DFT results

At the PBE level, the (10-10) surface of HgTe (P3221) (10.9 Å film) shows a nearest-neighbor distance averaged over all atoms of 2.753 Å, a film thickness (nucleus to nucleus) of 10.46 Å and a smallest interatomic separation of 2.721 Å. At the PBE+D3(BJ) level, a two-dimensional structure of Sb2OTe2 (C2/m) (1 monolayer) shows a ΔEf of -0.3 eV per atom. At the PBEsol level, NiCo3Si8 (Cmmm) shows an a of 7.537 Å, a b of 10.64 Å and a lattice constant c of 3.757 Å. According to LDA, the (001) surface of RuO2 (P42/mnm) (6.2 Å film) has an E_vac − EF of 4.9 eV. As measured, RuO2 (P42/mnm) has a work function of 5.1 eV.